Simulation summary

* PbCuO2 (lead copper oxide) (space group P4/mmm): MACE-MPA-0 (machine-learned potential) elastic tensor component C44 21.96 GPa, polycrystalline Poisson's ratio ν (Hill average) 0.340, longitudinal wave velocity of the polycrystalline aggregate 4.159 km/s, transverse sound velocity v_t of the polycrystalline aggregate 2.050 km/s, θ_D from elastic constants 282.9 K